Computed values

NbMoS$_2$Se$_2$ (Pm) was studied in optB86b-vdW, where its calculated band gap equals 0.00 eV.